First-principles data

transition-state theory with Eckart tunneling on PW6B95-D3(BJ)//ωB97X-D3(BJ) gives the gas-phase reaction WCl5 + C6H5OH → W(OC6H5)Cl4 + HCl (second reactant: a molecular model of a phenolic hydroxyl; surface modeled: an oxidised carbon mask, or a resist) (remark: not checked against measurements; strong spin-orbit coupling is left out) a base-10 logarithm of the limiting high-pressure rate constant k∞ in cm³ molecule⁻¹ s⁻¹ at 100 °C of -16.5, a base-10 logarithm of the limiting high-pressure rate constant k∞ in cm³ molecule⁻¹ s⁻¹ at 200 °C of -16.3, a base-10 logarithm of the limiting high-pressure rate constant k∞ in cm³ molecule⁻¹ s⁻¹ at 300 °C of -16.1 and a base-10 logarithm of the limiting high-pressure rate constant k∞ in cm³ molecule⁻¹ s⁻¹ at 400 °C of -15.9.